| Crystal | Space group | Functional | Cell volume per atom [Å^3/atom] |
|---|---|---|---|
| TaI3Br | C2/m | HSE | 41 |